{"compound": "orthorhombic platinum monosilicide", "space_group": "Pnma, No. 62", "system": "silver replacing platinum (Ag(Pt)), 12.5% Ag", "method": "GGA-PBEsol", "a-axis length [Å]": 5.618, "b lattice parameter [Å]": 3.609, "c-axis lattice parameter [Å]": 5.954, "average distance from the impurity site to the 10 nearest atoms [Å]": 2.696, "relative variation of the volume per atom [%]": 1.328}